Simulation summary

| Crystal | Case | Theory | Remark | Result |
|---|---|---|---|---|
| (111)Si/SiO2 structure | Si atom (bonded to 3 O at 1.60 to 1.64 Å and 1 Si at 2.38 Å; 1.3 Å from the defect's centre; 2.2 Å into the amorphous SiO2 from the interface) at an O vacancy (charge 0; 2.2 Å into the amorphous SiO2 from the interface) in a stack | HSE06 ΔSCF | atoms' shifts narrowly missed their lab check; one small model of the interface; the frozen core made Si's shifts 12% too large in test molecules | Si 2p chemical shift relative to the same atom in the absence of the defect -0.65 eV |
| surface reaction CH2CHO(ads) + O(ads) → CH2CO(ads) + OH(ads) on Ir(111) | - | harmonic transition-state theory on optB88-vdW//rev-vdW-DF2 | the same calculation in rev-vdW-DF2 missed its lab check on barriers; a lower path, on which other bonds change too, may exist | 200 °C forward rate constant per site at unit coverages, log10(k/s⁻¹) -0.9; 300 °C forward rate constant per site at unit coverages, log10(k/s⁻¹) 1.5; 400 °C forward rate constant per site at unit coverages, log10(k/s⁻¹) 3.3; base-10 logarithm of the per-site reverse rate constant in s⁻¹ at 300 °C and unit coverages 1.1 |
| SiHCl2 adsorbed on W(110) | - | optB88-vdW//rev-vdW-DF2 | the same calculation in rev-vdW-DF2 missed its lab check; some starts fell apart, so it may be short-lived | formation energy relative to HCl(g), SiH4(g) and H2(g) -3.77 eV |
| indium zinc oxide (amorphous, 1 In per 1 Zn) | Zn atom (with a share of the trapped electrons; neighbours O at 1.99, 2.01 and 2.05 Å; nearest metal Zn at 2.64 Å; 1.55 Å from the defect) at an O vacancy (charge 0; the missing O was bonded to 1 In and 3 Zn; nearest metals Zn at 1.5 Å, Zn at 1.7 Å, Zn at 1.7 Å, Zn at 2.7 Å and In at 3.0 Å) | r2SCAN | a learned potential made the glass; it may ionize in a larger cell; includes a lasting rearrangement of the glass | sphere-projected s population difference for the same atom (defective minus defect-free) 0.08 |
| reaction CF3SO3H(g) + e⁻ → CF2SO2OH⁺(g) + F⁻(g) + e⁻ | parent molecule: trifluoromethanesulfonic acid | PBE0-D3(BJ)//ωB97X-D3(BJ) | not checked against measurements | thermodynamic energy threshold E_thr at 0 K 10.88 eV |
| dried amorphous SiO2, with strained, exposed Si and 1.4 free OH per nm² | C atom (in C11H13Hf; bonded to H, 2 C and Hf; one of 10 alike) of reacted HfCp2Me2 (split into C11H13Hf (on O) and CH3 (on Si)), coverage 0.69 per nm² | r²SCAN+rVV10 | one small patch, and a learned potential made the glass; the surface is metastable, as it has a lower form; other products may be lower | r(C-H) 1.08 Å; lower end of the C–C bond-length range 1.41 Å; max. C-C bond distance 1.42 Å; r(C-Hf) 2.52 Å; height relative to the topmost heavy atom of the surface before adsorption 3.7 Å |
| Cl on S's site beside a vacancy of S across the layer in free-standing monolayer 2H-MoS2 | - | rev-vdW-DF2 | a lower bound, as the guest's own compounds aren't counted; not checked against measurements | E_f (q = 0, Mo-rich, μ_Cl from Cl2 gas) 0.73 eV; E_f (q = 0, S-rich, μ_Cl from Cl2 gas) 3.40 eV |
| bare Ru(0001) | reaction [C4H10O3P]* + MoCl5 → Cl* + [C4H10O3P]MoCl4* at a full inhibitor layer of butylphosphonic acid (bound by BuPO3H2 → PC4H10O3* + ½ H2; 5.7 per nm²), less one molecule per cell,, 1.57 nm² cell, gas at 10 Pa | transition-state theory on optB88-vdW//r²SCAN+rVV10 | not checked against measurements; each molecule is taken to wait as the bound ion; from a constrained structure, not a true saddle; includes a rearrangement of the surface; other bonds change too; the adsorbed precursor is ionized, so this holds only at about one per cell; the reference layer relaxed to a lower form; the top may be a constrained point on the way into the layer; with estimated vibrations | log10(net TOF / s⁻¹) at 250 °C, without competing reactions 0.9; log10(net TOF / s⁻¹) at 400 °C, without competing reactions 3.2; log10(net TOF / s⁻¹) at 550 °C, without competing reactions 3.1 |